[PBEsol] Ru2Al3 (I4/mmm), vacancies created by randomly removing Ru atoms, 8% of Ru sites, equivalent to 3.0 per 100 total lattice sites: minimum Ru–Ru nearest-neighbor distance = 2.91 angstrom, shortest Ru–Al distance = 2.45 angstrom, minimum Al–Al nearest-neighbor distance = 2.61 angstrom